r2SCAN+DMFT at 600 K with a fixed double counting, paramagnetic run on FeTe₂ (Pa3̄, #205), double counting: fixed, bands: r2scan, kelvin: 600 finished: local magnetic moment at long times in dynamical mean-field theory = 0.00 Bohr magnetons, DMFT instantaneous local magnetic moment = 1.31 Bohr magnetons